DFT results

Crystal; Symmetry; Functional; Result
tetragonal Sr2CdH4F2; I4/mmm; G₀W₀@r²SCAN; "electrons' onset of fast impact ionisation by G0W0 6.1 eV; computed band gap by G0W0, as the ionisation rates use it 3.79 eV; holes' onset of fast impact ionisation by G0W0 6.5 eV; lifetime of electrons 15 eV above the conduction bottom by G0W0 0.63 fs"
monoclinic Sr2PbTiO6; P21/c; G₀W₀@r²SCAN; "electrons' onset of fast impact ionisation by G0W0 9.1 eV; holes' onset of fast impact ionisation by G0W0 6.9 eV; lifetime of electrons 15 eV above the conduction bottom by G0W0 1.28 fs; computed band gap by G0W0, as the ionisation rates use it 3.53 eV"
Cs2SnSb2; Ibam; G₀W₀@r²SCAN; "electrons' onset of fast impact ionisation by G0W0 4.4 eV; holes' onset of fast impact ionisation by G0W0 2.6 eV; lifetime of electrons 15 eV above the conduction bottom by G0W0 0.63 fs; computed band gap by G0W0, as the ionisation rates use it 1.57 eV"
LiZnGaO3; P21; G₀W₀@r²SCAN; "electrons' onset of fast impact ionisation by G0W0 12.3 eV; computed band gap by G0W0, as the ionisation rates use it 4.93 eV; holes' onset of fast impact ionisation by G0W0 12.5 eV; lifetime of electrons 15 eV above the conduction bottom by G0W0 3.50 fs"
hexagonal Ra2PbTiO6; P63/mmc; G₀W₀@r²SCAN; "electrons' onset of fast impact ionisation by G0W0 9.3 eV; computed band gap by G0W0, as the ionisation rates use it 2.00 eV; holes' onset of fast impact ionisation by G0W0 4.0 eV; lifetime of electrons 15 eV above the conduction bottom by G0W0 1.83 fs"